Calculations on the hydrogen-silicon pair (H_i–Si_Hf) in zircon-type hafnium(IV) silicate (charge -1, atom: Si with 1 H at 1.40 Å and 3 O at 1.67 to 1.72 Å, part of the defect) with r²SCAN ΔSCF (remark: such values missed their lab check; the frozen core may make Si's shifts 10 to 20% too large) yield a Si 2p core-level binding energy shift from the defect-free crystal of -0.01 eV, an initial-state component of the silicon 2p XPS chemical shift, referenced to the defect-free host of -0.02 eV and a core-hole screening component of the silicon 2p XPS chemical shift vs. the defect-free crystal of 0.01 eV.

Calculations on a Si atom (bonded to 2 O at 1.64 to 1.66 Å, 1 C at 1.87 Å and 1 Si at 2.51 Å; 1.5 Å from the defect's centre; 0.4 Å into the amorphous SiO2 from the interface) at an O vacancy (charge 0; 0.3 Å into the amorphous SiO2 from the interface) in a stack of SiO2 on 4H-SiC(1-100) with r²SCAN ΔSCF on HSE06 geometries (remark: atoms' shifts narrowly missed their lab check; one small model of the interface; the frozen core made Si's shifts 12% too large in test molecules; includes this model's interface dipole) yield a Si 2p core-level shift (CLS) referenced to the average binding energy inside the 4H-SiC with the defect absent of 0.87 eV.

With PBEsol ΔSCF on r²SCAN geometries, we obtain for S on C's site next to interstitial H in 4H-SiC (space group P63mc) (4H polytype, charge +1, on the C site with 4 Si at 1.89 Å, atom: Si with 1 H at 1.50 Å, 3 C at 1.86 Å and 1 S at 2.34 Å, 1.5 Å from the defect) (remark: such values missed their lab check; the frozen core may make Si's shifts 10 to 20% too large) a Si 2p BE shift referenced to the same crystallographic site in the pristine host of 0.09 eV and a Si 2p BE shift referenced to the mean over Si sites in the pristine host of 0.12 eV.

With HSE06 ΔSCF, we obtain for a Si atom (bonded to 1 H at 1.42 Å and 3 O at 1.61 to 1.66 Å; bonded to the added H; 1.1 Å into the amorphous SiO2 from the interface) at an O vacancy with added 2 H (charge 0; 0.3 Å into the amorphous SiO2 from the interface) in a stack of o-Hf0.5Zr0.5O2(100) on a-SiO2 (remark: atoms' shifts narrowly missed their lab check; one small model of the interface; the alloy is an ordered stand-in; atoms move off their sites; the frozen core made Si's shifts 12% too large in test molecules) a Si 2p binding energy shift relative to the average inside the defect-free amorphous SiO2 of -0.53 eV.